DFT results

LAK on r2SCAN geometries run on amorphous In-Ga-Zn oxide (In:Ga:Zn = 5:1:6), H atom (neighbours Ga at 1.55 Å (which has 3 O); nearest O at 2.59 and 2.76 Å) at an O vacancy holding two H (charge 0; as one H on metal and a hydroxyl; the missing O was bonded to 2 In and 1 Ga; nearest metals Ga at 1.9 Å, In at 2.3 Å, In at 2.5 Å, Zn at 3.2 Å and Zn at 3.8 Å) (remark: such values missed their lab check, which had only other elements; a learned potential made the glass; it may ionize in a larger cell) finished: quadrupole coupling C_Q of ²H = 0.082 MHz, field-gradient asymmetry η = 0.10
r2SCAN ΔSCF on r2SCAN+rVV10 geometries run on bare TiN(100), Cl atom (bonded to Si) of intact adsorbed SiH3Cl, coverage 0.86 per nm² (remark: not checked against measurements; at best metastable, as a reacted form is lower) finished: initial-state part of the Cl 2p3/2 shift (relative to Cl bonded to Si in gaseous SiH3Cl, after adding the adsorbate-free surface's work function) = -2.15 eV
PBEsol on HSE06 geometries run on monoclinic ZrO2, complex of an O-site vacancy and La at the Zr position, charge 0, spin 1/2, on the O site with 3 Zr at a mean 2.09 Å, about C1 symmetry, nucleus: Zr with 6 O at 2.07 to 2.17 Å, 3.6 Å from the atom with the most spin finished: net spin on the atom (in its Voronoi cell) = 0.233 electrons
DFT (r2SCAN) run on F diffusion along the Σ13 (431)[-111] symmetric tilt grain boundary in bcc W (remark: this method missed its lab check) finished: activation energy including any defect formation (along [-111]) = 0.64 eV, activation energy including any defect formation (along [2-57]) = 2.12 eV, activation energy in the easiest direction minus the bulk's = -0.32 eV, activation energy in the easiest direction minus the bulk's, plus the segregation energy = -3.31 eV
DFT (r2SCAN) run on NbC (Fm-3m), In migration by the vacancy mechanism, on Nb's site, paired with a vacancy of Nb (remark: not checked against measurements; an upper bound; activation energies built on it missed their lab check) finished: migration barrier (in all three dimensions) = 3.96 eV, top of the highest hop in which the guest moves (above the lowest guest-vacancy pair) = 1.47 eV
optB86b-vdW on r2SCAN geometries run on Al3Ni2 (P-3m1, #164), vacancy-mediated migration of Hf, starting from Hf on Ni's site and a vacancy of Ni, whose lowest pair has Hf moved to Al's site (remark: the same calculation in r2SCAN missed its lab check; may not be converged with the cell's size; an upper bound) finished: activation energy of diffusion at a fixed vacancy concentration = 0.60 eV
r2SCAN with half a core hole run on non-crystalline In-Ga oxide of metal composition In:Ga = 1:5, O atom (neighbours Ga at 1.88 Å (which has 4 O), Ga at 1.90 Å (5 O), Ga at 1.91 Å (5 O)), defect-free, quenched sample 8, 1 eV broadening, energy scale calibrated to ZnO's measured peak (remark: not checked against measurements; a learned potential made the glass) finished: peak cross-section of the O K-edge absorption (1st of 3 peaks) = 1.65 Mb, peak cross-section of the O K-edge absorption (2nd of 3 peaks) = 1.09 Mb, peak cross-section of the O K-edge absorption (3rd of 3 peaks) = 0.75 Mb
hybrid DFT (HSE06) run on oxygen interstitial close to the amorphous HfO2/amorphous InGa3Zn2O8 interface, 0.7 Å into the amorphous HfO2 from interface 1, bonded to 2 O at charge +2, bonded to 2 Hf + 2 Zn at charge -2 (remark: one site in one model; a metastable level; includes a wider rearrangement of the stack; this method missed its lab check) finished: transition level above valence band of amorphous InGa3Zn2O8 (-1/-2) = 1.54 eV, transition level below conduction band of amorphous InGa3Zn2O8 (-1/-2) = 1.32 eV, transition level above valence band of amorphous HfO2 (-1/-2) = 0.99 eV, transition level below conduction band of amorphous HfO2 (-1/-2) = 4.57 eV
hybrid DFT (HSE06) run on 4H-SiC (P6_3mc, #186), complex of a Si-site vacancy and B at the C position, on the hexagonal site of Si and the quasi-cubic site of C, net spin 0 μB at charge +3 and 1 μB at charge +2 (remark: it has rearranged away from the named sites; the spin is unsure; may be a broken-symmetry spin state; one charge is never the lowest (negative U); such values missed their lab check) finished: emission width at 0 K (electron capture at charge +3) = 0.33 eV
hybrid DFT (HSE06) run on arsenic dangling bond with three Ga neighbours plus an added F atom, near the interface of a HfO2 on GaAs(110) stack, 0.9 Å into the GaAs from interface 1, the upper (110) face of GaAs against HfO2 (remark: one site in one model; one charge is only metastable; a lower structure may be missing; the passivant also bonds to other atoms; the passivant doesn't stay bonded at the defect; the defect moves or rebonds away from this site; this method missed its lab check) finished: transition level above valence band of GaAs (0/-1) = -0.40 eV
LDA on r2SCAN+rVV10 geometries run on short-circuited capacitor of tetragonal P4mm KNbO3(001) with Ni-terminated NiAl(001) electrodes, 16 cation planes thick, ending in NbO2 below and KO above, CsCl-type NiAl strained to fit the film, abrupt single-domain model, polarized toward the top interface (remark: not checked against measurements; sensitive to the k-mesh; carriers spilled into the film in r2SCAN+rVV10, so barriers and fields reflect a pinned band edge, not the interface) finished: out-of-plane electric field in the film (negative if it opposes the polarization) = -0.3 MV/cm
B3LYP-D4/C-PCM run on first TS of the aqueous TaO(OH)2-OTaO(OH)2 + HF reaction (Ta-O bond breaking, cluster model of Ta2O5), 6 further explicit waters, etchant at 1 mol/L, a path on which the metal first binds the new group; at this point: Ta-F forms and 2 H transfers finished: Ta-O distance (bond to the leaving group) = 1.972 Å, magnitude of the imaginary frequency = 71 cm-1, Ta-F distance (forming bond) = 2.744 Å, angle between the forming bond and the bond to the leaving group = 76 degrees
hybrid DFT (HSE06) run on Si, complex of substitutional Te and substitutional Sb, net spin 1 μB at charge +2 and 0 μB at charge +1 (remark: it has rearranged away from the named sites; the pair isn't bound at some charges) finished: transition level above valence band (+2/+1) = 0.24 eV, transition level below conduction band (+2/+1) = 0.90 eV
DFT (r2SCAN) run on amorphous 1:1:4 indium-gallium-zinc oxide, Zn atom (bonded to 4 O; 2.79 Å from the defect) at interstitial H (charge -1; as a hydroxyl; nearest metals Zn at 2.4 Å, Ga at 2.6 Å, Zn at 2.6 Å, Ga at 2.7 Å and Zn at 2.8 Å) (remark: not checked against measurements; a learned potential made the glass; the structure isn't a minimum in HSE06; it may ionize in a larger cell; metals trap two of the electrons, and in HSE06 such forms are almost never as stable as charge +1; includes a lasting rearrangement of the glass; without the cell's charged background, about 0.2 eV higher per unit of positive charge; with the core hole its sign may differ) finished: initial-state Zn 1s binding-energy shift (relative to its element's mean in the defect-free film) = 0.16 eV, initial-state Zn 1s binding-energy shift (relative to the same atom without the defect) = 0.02 eV
RPBE-D3//r2SCAN+rVV10 run on GaMe3 adsorbed on GaAs(100)-(2×2), ending in As dimers with one H each, coverage 0.78 per nm², intact (remark: not checked against measurements) finished: adsorption energy (negative if bound) = -0.70 eV
ωB97X-D3(BJ) run on gaseous Se(OH)(OtBu), name: (tert-butoxo)(hydroxo)selenium finished: Hirshfeld charge on the Se atom = 0.21 e, Hirshfeld charge on the hydroxo ligand = -0.10 e, Hirshfeld charge on the tert-butoxo ligand = -0.11 e